At the rSCAN level, orthorhombic PbGe2S2Se (Cmc2_1) (remark: doubtful: it includes the strain energy of another functional's geometry) shows a formation enthalpy of -0.34 eV atom⁻¹.

According to MACE-MPA-0 (machine-learned potential), rhombohedral CaSc2SnO6 (R3) has a formation enthalpy of -3.01 eV atom⁻¹.

At the PBEsol+D3(BJ) level, tetragonal NaInTe2 (P-4m2) shows a formation enthalpy of -0.42 eV atom⁻¹.

At the DFT-r2SCAN level, orthorhombic Ag3Al5 (Amm2) shows a formation enthalpy of 0.01 eV atom⁻¹.

At the DFT-r2SCAN level, orthorhombic ordered Ga0.75Al0.25Sb (Amm2) shows a formation enthalpy of -0.24 eV atom⁻¹.

According to DFT-r2SCAN, monoclinic Rb2Zn2OSe2 (C2/m) has a formation enthalpy of -1.29 eV atom⁻¹.

At the DFT-r2SCAN level, Au2CdSnSeTe3 (Cm) shows a formation enthalpy of -0.21 eV atom⁻¹.

At the DFT-HSE06 level, tetragonal Ag4CuAu3P4 (I-42m) shows a formation enthalpy of 0.23 eV atom⁻¹.

According to DFT (LDA), monoclinic Ge2PtSe3S3 (Cm) (remark: doubtful: it includes the strain energy of another functional's geometry) has a formation enthalpy of -0.35 eV atom⁻¹.

At the DFT (LDA) level, rhombohedral KFePb2O6 (R3) (remark: not the ground state; doubtful: it relaxed to a cell whose proportions differ from the given one's by over 8%) shows a formation enthalpy of -1.46 eV atom⁻¹.

According to r2SCAN-L, orthorhombic Hf3TaCN3 (Pmm2) has a formation enthalpy of -1.54 eV atom⁻¹.

At the DFT-r2SCAN level, tetragonal SrAl2Te4 (I422) shows a formation enthalpy of -1.00 eV atom⁻¹.

At the DFT-r2SCAN level, orthorhombic FrK3Cl4 (Cmmm) shows a formation enthalpy of -2.19 eV atom⁻¹.

At the r2SCAN+rVV10 level, orthorhombic AuInSn (Ima2) shows a formation enthalpy of -0.08 eV atom⁻¹.

According to DFT-r2SCAN, hexagonal Hf4AuN2S (P-6m2) has a formation enthalpy of -1.44 eV atom⁻¹.

At the DFT-HSE06 level, Mg4SeTe3 (Pmn21) shows a formation enthalpy of -1.13 eV atom⁻¹.

According to RPA@r2SCAN, tetragonal ordered BeSe0.25S0.75 (I4mm) has a formation enthalpy of -1.09 eV atom⁻¹.

At the r2SCAN+D3(BJ) level, MgZnSe2 (R-3m) shows a formation enthalpy of -1.00 eV atom⁻¹.

At the DFT-HSE06 level, tetragonal Al4Ge (I4/m) shows a formation enthalpy of 0.11 eV atom⁻¹.

At the OFR2 level, AgCuPbSiTe4 (I-4) shows a formation enthalpy of -0.11 eV atom⁻¹.

At the SevenNet-0 (machine-learned potential) level, AgLaSn (P63/mmc) shows a formation enthalpy of -0.64 eV atom⁻¹.

At the SevenNet-l3i5 (machine-learned potential) level, trigonal ScGe2SbSe5 (P3m1) (remark: doubtful: it includes the strain energy of another functional's geometry) shows a formation enthalpy of -0.59 eV atom⁻¹.

According to AM05, tetragonal ordered Pd2Ge0.5Si0.5 (P4/mmm) has a formation enthalpy of -0.57 eV atom⁻¹.

According to DFT-r2SCAN, tetragonal La2Sc2Ge2N (I4/mmm) has a formation enthalpy of -1.34 eV atom⁻¹.